Calculated properties

formula; system; functional; remark; ¹⁷O quadrupolar coupling constant C_Q [MHz]
amorphous oxide of In and Zn in the atomic ratio 1:2; O atom (bonded to 2 In and 2 Zn at 1.95 to 2.20 Å), defect-free, melt-quenched sample 3; HSE06 on r2SCAN geometries; "such values missed their lab check; a learned potential made the glass"; 1.89